Simulation summary

PbZrO3/Sr0.5Pb0.5ZrO3 on LaInO3(001)
functional: a dielectric-dependent hybrid with spin–orbit coupling
remark: this method failed a lab check: barrier for electrons
electron barrier from the first layer into the second: 0.814 eV

V5Ti3C3 (P4/mmm)
functional: r²SCAN
largest atomic moment: 1.07 μB
magnetisation: 0.00 T
size of the spin polarisation at Fermi level: 0.00 %
lead of parallel spins over the best other order: -63 meV per magnetic atom

F-43m ZnS(110) on P63mc AlN(11-20)
functional: r2SCAN+rVV10
work of separation: 1.03 J/m²
shortest distance across: 1.95 Å
interface dipole: 0.638 eV

In0.6875Ga0.3125As0.8125P0.1875/InAsP (P content 56.25%), strained to InP (001)
functional: HSE06 with spin–orbit coupling
electron barrier from the first layer into the second: 0.117 eV
hole barrier from the first layer into the second: 0.119 eV
computed first layer's gap: 0.660 eV
computed second layer's gap: 0.896 eV

Hf(0001) coating on MgO(110) (rock salt structure)
functional: r2SCAN+rVV10
remark: this method failed a lab check: a work of adhesion's change between two substrates
work of separation: 2.46 J/m²
work of adhesion (at most twice the metal's surface energy): 2.46 J/m²
contact angle: 82.3 degrees

rhombohedral Ba3P2O8(0001)/rhombohedral Ba3As2O8(0001)
functional: r2SCAN+rVV10
work of separation: 1.24 J/m²
shortest distance across: 2.82 Å
interface dipole: -0.0707 eV

cubic HgF2(110)/cubic ZnSe(110) heterojunction
functional: r2SCAN+rVV10 with HSE06 band edges
valence offset (film less substrate): -2.33 eV
conduction offset (film less substrate): -2.19 eV

hexagonal Ti(10-10)/orthorhombic Sr2Sn(100)
functional: r2SCAN+rVV10
remark: this method failed a lab check: work of separation
work of separation: 1.59 J/m²

InNb3 (P4/mmm)
functional: r²SCAN
magnetic moment: 0.00 μB per atom

Fm-3m SrF2(110) on Pmc21 AlInN2(100) [wurtzite (11-20)]
functional: r2SCAN+rVV10 with HSE06 band edges
valence offset (film less substrate): -4.47 eV
conduction offset (film less substrate): 2.08 eV

Fm-3m NaCl(100) on Pm-3m TlCl(110), fit 2
functional: r2SCAN+rVV10 with HSE06 band edges
valence offset (film less substrate): -1.48 eV
conduction offset (film less substrate): 2.94 eV

Fm-3m RbF(100) on Pbam Ca2SnO4(010), fit 2
functional: r2SCAN+rVV10 with HSE06 band edges
valence offset (film less substrate): -3.02 eV
conduction offset (film less substrate): 0.252 eV

Pm-3m CoGa(110) on Fm-3m NaCl(100)
functional: r2SCAN+rVV10 with HSE06 band edges
remark: this method failed a lab check: a barrier's change between two metals on one substrate
electron barrier: 2.86 eV
hole barrier: 3.83 eV

HfCa2GeO6 (R3)
functional: r²SCAN
volume: 12.5 Å³ per atom

orthorhombic Si2CN4(100)/cubic HfO2(110) heterojunction
functional: r2SCAN+rVV10 with HSE06 band edges
valence offset (film less substrate): 0.744 eV
conduction offset (film less substrate): 1.08 eV

cubic Al(100) on an orthorhombic Ba2In2O5(100) substrate
functional: r2SCAN+rVV10 with HSE06 band edges
remark: this method failed a lab check: a barrier's change between two metals on one substrate
electron barrier: -0.114 eV
hole barrier: 2.29 eV